Simulation summary

With HSE12s, we obtain for the monoclinic TaW5(100) surface [C2/m, monoclinic] (4.8-Å-thick slab) a calculated energy gap of 0.0 eV.
With hybrid DFT (HSE06), we obtain for the (010) surface of In2AlNP2 [Imm2] (9.8 Å film) a calculated energy gap of 0.8 eV.
Calculations on the (001) surface of YFeAl4 [Pmma] (6.7 Å film) with DFT (r2SCAN) yield a calculated energy gap of 0.0 eV.
Calculations on the tetragonal Sc2IrPt(110) surface [P4/mmm, tetragonal] (6.8-Å-thick slab) with hybrid DFT (HSE06) yield a calculated energy gap of 0.0 eV.
Calculations on the cubic Cs2NaScH6(110) surface [Fm-3m, cubic] (12.5-Å-thick slab) with N12-SX yield a calculated energy gap of 4.0 eV.
Calculations on the tetragonal HfNb2VC4(100) surface [I4/mmm, tetragonal] (4.4-Å-thick slab) with r²SCAN+SOC yield a calculated energy gap of 0.0 eV.
With hybrid DFT (HSE06), we obtain for monoclinic VWAs8 [C2, monoclinic] a calculated energy gap of 0.0 eV.
With hybrid DFT (HSE06), we obtain for the cubic K2VBr6(111) surface [Fm-3m, cubic] (17.6-Å-thick slab) (remark: doubtful) a calculated energy gap of 1.6 eV.
Calculations on orthorhombic Nb6Mo5Cu [Immm, orthorhombic] with hybrid DFT (HSE06) yield a calculated energy gap of 0.0 eV.
With AM05, we obtain for orthorhombic ordered PbSbO2I0.5Cl0.5 [Amm2, orthorhombic] a calculated energy gap of 1.8 eV.
With sX-LDA, we obtain for the (110) surface of CdTe [Pnma] (7.9 Å film) a calculated energy gap of 1.8 eV. In the lab, bulk CdTe (F-43m) shows a band gap of 1.5 eV (bulk).
Calculations on the monoclinic Y2Zr2N3(001) surface [C2/m, monoclinic] (16.6-Å-thick slab) with LDA (VWN) yield a calculated energy gap of 0.0 eV.